First-principles data

RPBE//r²SCAN+rVV10 predicts that the reaction Hf* + F* + Ga(NMe2)3(g) → Hf(NMe2)* + GaF(NMe2)2(g) at a top Hf atom (originally bonded to 6 F) on a-HfOF2 (lateral cell area of 1.39 nm²) (remark: not checked against measurements; one site of one small amorphous model) has an energy of reaction for ligand uptake of 0.85 eV. r²SCAN+rVV10 gives the reaction Cr* + F* + SiCl4(g) → CrCl* + SiFCl3(g) at a top Cr atom (originally bonded to 5 F) on CrF3(01-12) at its fivefold site (lateral cell area of 1.27 nm²) (remark: not checked against measurements; a state may be metastable) an energy of reaction for ligand uptake of -0.72 eV. rev-vdW-DF2//r²SCAN+rVV10 predicts that the reaction Zr(tfac)2* + Htfac(g) → Zr(tfac)3* + H* (on O) (tfac = trifluoroacetylacetonate) at a top Zr atom (originally bonded to 6 O) on clean (-111) facet of m-ZrO2 (lateral cell area of 1.33 nm²) (remark: not checked against measurements; a state may be metastable; crowded by its periodic images; the last uptake includes an O atom's return to its site) has an energy of reaction for ligand uptake of -0.16 eV. r²SCAN+rVV10 gives the reaction Al* + F* + H2O(g) → Al(OH)* + HF(g) at the added Al atom (originally bonded to 5 F) on α-AlF3(01-12) with one added AlF3 unit (1.92 nm² cell) (remark: not checked against measurements) an energy of reaction for ligand uptake of 0.08 eV. RPBE//r²SCAN+rVV10 predicts that the reaction Ti(acnac)2* + Hacnac(g) → Ti(acnac)3* + H* (on O) (acnac = 4-iminopent-2-en-2-olate) at a top Ti atom (originally bonded to 5 O) on clean TiO2(110) (rutile) (lateral cell area of 1.15 nm²) (remark: not checked against measurements; a state may be metastable; crowded by its periodic images; sensitive to the slab's thickness) has an energy of reaction for ligand uptake of 1.34 eV. RPBE//r²SCAN+rVV10 gives the reaction Sn* + F* + Hacnac(g) → Sn(acnac)* + HF(g) (acnac = 4-iminopent-2-en-2-olate) at a top Sn atom (originally bonded to 6 F) on SnF4(001) (lateral cell area of 1.65 nm²) (remark: not checked against measurements) an energy of reaction for ligand uptake of -0.03 eV.